Calculated properties

gas-phase ligand exchange between In(CH3)3 and SiF4 to form In(CH3)2F and SiF3CH3 was studied in ωB97X-D3(BJ), where its In-F distance (new bond in the first product) equals 1.98 Å, its In-F Mayer bond order (new bond in the first product) equals 0.78, its Hirshfeld charge on the In in the first product equals 0.68 e, its Si-C distance (new bond in the second product) equals 1.83 Å, its Si-C Mayer bond order (new bond in the second product) equals 1.18 and its Hirshfeld charge on the Si in the second product equals 0.59 e.